First-principles data

crystal	symmetry	case	method	remark	isotropic component of the ¹⁷⁷Hf hyperfine tensor [MHz]	b(¹⁷⁷Hf) in A∥ = a + 2b [MHz]
monoclinic HfO2	P21/c	interstitial Li, charge 0, spin 1/2, about C1 symmetry, nucleus: Hf with 7 O at 2.05 to 2.26 Å and 1 Li at 2.43 Å, with the most spin	HSE06	hardly checked against measurements for such a metal; this charge is never the stable one; the orbital term is left out, and may be large; the isotropic part lacks core polarization	-12.1	7.97
HfZrO4	Pc	Al on Zr's site next to a vacancy of O, polar orthorhombic phase, Hf and Zr in alternate (001) planes, charge +2, spin 1/2, on the O site with 2 Hf and 2 Zr at a mean 2.19 Å, about C1 symmetry, nucleus: Hf with 6 O at 2.00 to 2.21 Å, 3.26 Å from the atom with the most spin	HSE06	the isotropic part lacks core polarization	-4.16	-0.20